Calculated properties

B on Ga's site in ZnInGaO4 (space group R3m) (ordered model, neutral, 1e20 defects/cm³) was studied in PBEsol (partly with r²SCAN force constants) + T-matrix and Boltzmann transport (remark: the same calculation in r2SCAN missed its lab check; the real, disordered material conducts heat much less well), where its lattice thermal conductivity at 300 K (along c) equals 15.0 W/(m K).
Within PBEsol (partly with r²SCAN force constants) + T-matrix and Boltzmann transport, substitutional P on the O site in alpha-Ga2O3 (space group R-3c, #167) (q = +5, P relaxed into a vacancy–P_i-like complex, phonon–electron scattering omitted, n_def = 1 × 10^20 cm^-3, directional avg.) (remark: the same calculation in r2SCAN missed its lab check on dopants that give free carriers; the defect's scattering is probably a little low) is found to have a lattice thermal conductivity at 300 K (with only the defect's force-constant change) of 9.43 W/(m K).
Within HSE06 (partly with r²SCAN force constants) + T-matrix and Boltzmann transport, the Al interstitial in 4H-SiC (4H host, orientation-averaged, 1×10²⁰ defects per cm³ in charge state +1, scattering by free electrons and holes omitted) (remark: the same calculation in r2SCAN missed its lab check on dopants that give free carriers; the defect's scattering is probably a little low; from a small supercell, whose images affect the defect strongly) is found to have a lattice thermal conductivity at 300 K (free paths limited by boundaries to 20 nm) of 22.9 W/(m K), a lattice thermal conductivity at 300 K (free paths limited by boundaries to 100 nm) of 47.1 W/(m K) and a lattice thermal conductivity at 300 K (free paths limited by boundaries to 1000 nm) of 93.1 W/(m K).
Substitutional Li on the In site in bixbyite In2O3 (space group Ia-3, #206) (C2 In site, +1 charge, spin-polarized with 1 unpaired electron(s), phonon–carrier scattering neglected, defect density 1e20 cm⁻³) was studied in PBEsol (partly with r²SCAN force constants) + T-matrix and Boltzmann transport (remark: the same calculation in r2SCAN missed its lab check on dopants that give free carriers; the defect's scattering is probably a little low; leaves out scattering by the defect's spin or reorientation), where its lattice thermal conductivity at 300 K (with only the defect's force-constant change) equals 8.39 W/(m K).
Within HSE06 (partly with r²SCAN force constants) + T-matrix and Boltzmann transport, substitutional Si on the Te site in sphalerite ZnTe (net charge -2 per defect, number density 1 x 10^20/cm^3, scattering by free charge carriers excluded) (remark: the same calculation in r2SCAN missed its lab check on dopants that give free carriers; the defect's scattering is probably a little low; the change in the bonds probably reaches beyond the atoms calculated) is found to have a lattice thermal conductivity at 300 K (free paths limited by boundaries to 20 nm) of 2.43 W/(m K), a lattice thermal conductivity at 300 K (free paths limited by boundaries to 100 nm) of 4.84 W/(m K) and a lattice thermal conductivity at 300 K (free paths limited by boundaries to 1000 nm) of 9.55 W/(m K).
Substitutional Ta on the Al site in α-Al2O3 (space group R-3c, #167) (1×10^20 uncharged defects per cm³, each with 2 unpaired electrons, mean over directions) was studied in r²SCAN + T-matrix and Boltzmann transport (remark: this method missed its lab check; leaves out scattering by the defect's spin or reorientation; may not be converged in the phonon mesh), where its lattice thermal conductivity at 300 K (with only the defect's mass change) equals 28.0 W/(m K) and its lattice thermal conductivity at 300 K (with only the defect's force-constant change) equals 29.7 W/(m K).
The C interstitial in c-BP (neutral charge state, defect density 1×10²⁰ cm⁻³) was studied in r²SCAN + T-matrix and Boltzmann transport (remark: this method missed its lab check), where its lattice thermal conductivity at 300 K (free paths limited by boundaries to 20 nm) equals 25.6 W/(m K), its lattice thermal conductivity at 300 K (free paths limited by boundaries to 100 nm) equals 52.8 W/(m K) and its lattice thermal conductivity at 300 K (free paths limited by boundaries to 1000 nm) equals 82.7 W/(m K).
Within PBEsol (partly with r²SCAN force constants) + T-matrix and Boltzmann transport, the Ta interstitial in cubic GaAs (+2 charge state with 3 unpaired e⁻, excluding scattering by free carriers) (remark: the same calculation in r2SCAN missed its lab check on dopants that give free carriers; the defect's scattering is probably a little low; leaves out scattering by the defect's spin or reorientation) is found to have a lattice thermal conductivity at 300 K (1e17 defects/cm³) of 35.9 W/(m K), a lattice thermal conductivity at 300 K (1e18 defects/cm³) of 35.4 W/(m K), a lattice thermal conductivity at 300 K (1e19 defects/cm³) of 31.3 W/(m K), a lattice thermal conductivity at 300 K (1e20 defects/cm³) of 18.4 W/(m K) and a lattice thermal conductivity at 300 K (1e21 defects/cm³) of 7.00 W/(m K).
Substitutional Pt on the Zn site in zincite (ZnO) (q = 0, 2 unpaired spins, Pt displaced off-site, averaged over directions) was studied in HSE06 (partly with r²SCAN force constants) + T-matrix and Boltzmann transport (remark: the same calculation in r2SCAN missed its lab check; leaves out scattering by the defect's spin or reorientation), where its lattice thermal conductivity at 300 K (1e17 defects/cm³) equals 54.0 W/(m K), its lattice thermal conductivity at 300 K (1e18 defects/cm³) equals 52.6 W/(m K), its lattice thermal conductivity at 300 K (1e19 defects/cm³) equals 44.0 W/(m K), its lattice thermal conductivity at 300 K (1e20 defects/cm³) equals 24.0 W/(m K) and its lattice thermal conductivity at 300 K (1e21 defects/cm³) equals 7.85 W/(m K).
As on Si's site in beta-Si3N4 (space group P63/m) (charge -3, As relaxed off the site, like an interstitial beside a vacancy, no free-carrier scattering, 1e20 defects/cm³) was studied in HSE06 (partly with r²SCAN force constants) + T-matrix and Boltzmann transport (remark: the same calculation in r2SCAN missed its lab check on dopants that give free carriers; the defect's scattering is probably a little low; this method makes the pure crystal's conductivity far too high), where its lattice thermal conductivity at 300 K (perpendicular to c) equals 51.3 W/(m K) and its lattice thermal conductivity at 300 K (along c) equals 80.6 W/(m K).